WC gives AuSb$_{3}$O$_{6}$ (P2/m, monoclinic) (at 10 gigapascals) (remark: doubtful) an orientationally averaged effective hole mass (harmonic average) of 2.014 m₀. DFT (r2SCAN) predicts that cubic double perovskite strontium aluminum niobate (biaxially strained by -3% in the (001) plane) (remark: doubtful) has an orientationally averaged effective hole mass (harmonic average) of 1.168 m₀. DFT (r2SCAN) predicts that Pb$_{2}$MnZnO$_{2}$SeS (P3m1, trigonal) has an orientationally averaged effective hole mass (harmonic average) of 0.488 m₀ and a largest atomic spin magnetic moment of 4.386 μB. DFT-PBEsol predicts that YSc$_{2}$In$_{2}$N$_{5}$ (R3m, rhombohedral) has an orientationally averaged effective hole mass (harmonic average) of 0.410 m₀. r2SCAN+D3(BJ) gives Hf$_{3}$Br$_{2}$Cl$_{4}$ (P3m1, trigonal) (biaxially strained by -2.25% in the (0001) plane) an orientationally averaged effective hole mass (harmonic average) of 0.556 m₀ and a mean in-plane stress σ$_{∥}$ (positive = tensile) of -4.492 GPa. DFT-PBEsol gives Li$_{2}$BeSiTe$_{4}$ (P1, triclinic) (+4.5% equibiaxial strain in (001), other strain components zero) (remark: doubtful) an orientationally averaged effective hole mass (harmonic average) of 0.667 m₀. MVS gives Ag2InGaO4 (P312) (remark: doubtful) an orientationally averaged effective hole mass (harmonic average) of 1.358 m₀. DFT (r2SCAN) predicts that MgCdCoAs$_{2}$O$_{8}$ (P1, triclinic) (biaxially strained by +1.6% in the (001) plane) (remark: doubtful) has an orientationally averaged effective hole mass (harmonic average) of 5.489 m₀. SCAN predicts that Ag$_{2}$MgSiO$_{4}$ (I$\bar{4}$, tetragonal) (at 4 gigapascals) (remark: doubtful) has an orientationally averaged effective hole mass (harmonic average) of 2.383 m₀. rSCAN gives scandium tantalate (Cmmm, orthorhombic) an orientationally averaged effective hole mass (harmonic average) of 2.077 m₀. vdW-DF2 predicts that AuAlSe$_{2}$ (R$\bar{3}$m, rhombohedral) (remark: doubtful) has an orientationally averaged effective hole mass (harmonic average) of 0.585 m₀. HISS gives sodium hydrogen selenide (P2$_{1}$/m, monoclinic) (remark: doubtful) an orientationally averaged effective hole mass (harmonic average) of 0.697 m₀.